At the rSCAN level, Ru<sub>2</sub>Ir in P-6m2, hexagonal (remark: doubtful: it includes the strain energy of another functional's geometry) shows an energy of formation of -0.03 eV per atom.